## a-SiO₂ with a surface OH coverage of 4.1 per nm², (2,4-dimethylpentadienyl)(ethylcyclopentadienyl)ruthenium adsorbed on a full inhibitor layer of acetic acid (bound by AcOH + OH* → C2H3O2* + H2O; 3.4 per nm²), surface cell area 1.45 nm²
ωB97M-V//r²SCAN+rVV10 results
remark: not checked against measurements; crowded by its periodic images; one patch of a glass that a learned potential made; the slab has a lower form
adsorption energy of the intact molecule, negative when bound: -0.87 eV

## Ru(0001) (clean surface), (2,4-dimethylpentadienyl)(ethylcyclopentadienyl)ruthenium adsorbed on a full inhibitor layer of butylphosphonic acid (bound by BuPO3H2 → PC4H10O3* + ½ H2; 5.7 per nm²), less one molecule per cell,, surface cell area 1.57 nm²
optB88-vdW//r²SCAN+rVV10 results
remark: not checked against measurements; the reference layer relaxed to a lower form
adsorption energy of the intact molecule, negative when bound: -0.76 eV